| Compound | Symmetry | Functional | Result |
|---|---|---|---|
| CuInSi<sub>2</sub>P<sub>4</sub> | I-4 | DFT (r2SCAN) | density ρ 3.81 g/cm³; signed distance to the hull of all other phases (positive above) -5 meV atom⁻¹; crystal binding energy relative to isolated atoms 3.95 eV/atom |
| rhombohedral LiAgY₂S₄ | R-3m, No. 166 | DFT (r2SCAN) | average electron effective mass 0.83 m0 |
| Th<sub>2</sub>O<sub>3</sub>Te | P4/nmm | DFT (r2SCAN) | magnetization M 0.00 Bohr magnetons per atom |
| BaCuAs | P6<sub>3</sub>/mmc | hybrid DFT (HSE06) | calculated lowest direct bandgap 0.73 eV |